S impurity in a Σ13 [-111](431) symmetric tilt boundary of BCC Mo, solute concentration per unit boundary area: 0.99 nm⁻² by RPBE (remark: the same calculation in r2SCAN missed its lab check) → most negative segregation energy among the sites, from the most stable site in bulk Mo (negative = attractive) -1.83 eV